Simulation summary

| Compound | System | Functional | Remark | Shortest Al–Cl bond length [Å] | Longest Al–Cl bond length [Å] | Length of the shortest bond from aluminum to surface oxygen [Å] | Distance from Al to the farthest surface O atom bonded to it [Å] | Vertical position with respect to the top non-H surface atom prior to adsorption [Å] |
|---|---|---|---|---|---|---|---|---|
| OH-terminated m-HfO2(001) (7.6 bridging OH nm⁻²) | Al atom (in AlCl2; bonded to 2 Cl, and to 3 O of the surface) of the adsorbed product of the step O-H* + AlCl3 → O-AlCl2* + HCl, surface concentration Γ = 0.95 nm⁻² | r²SCAN+rVV10 | the product may have lower forms | 2.14 | 2.30 | 1.80 | 1.94 | 0.7 |